DFT results

Within r2SCAN, AsCdNaO4 in I-4 (on the lattice of NaZnAsO4) is found to have a static relative permittivity of 7.